Simulation summary

[GW (G0W0 from r²SCAN)] Ge2Bi2Se5, freestanding sheet: calculated minimum direct energy gap = 1.072 eV
[r2SCAN] CdBe7S5Se3 in P3m1, no. 156: calculated minimum direct energy gap = 2.363 eV
[HSE06] C10H8I2N2Pd in C2/c: calculated minimum direct energy gap = 2.576 eV
[DD-RSH-CAM] C4H7N3Se2 in P21/c, no. 14 (remark: doubtful: the cells may differ in a second way, such as a distortion that only some of them made, so their differences needn't come from the stated change): calculated minimum direct energy gap = 3.042 eV
[r2SCAN] CsPbInCl6 in P312: calculated minimum direct energy gap = 4.112 eV
[LDA] Pb4HgSeTe4 in I4/mmm, no. 139 (remark: doubtful: the gap is so narrow that the bands may be crossed or inverted): calculated minimum direct energy gap = 0.775 eV
[HSE06] GeSi4C5 in P3m1, no. 156: calculated minimum direct energy gap = 4.012 eV
[HSE06] Sn2GeSi in I-42d, no. 122: calculated minimum direct energy gap = 0.608 eV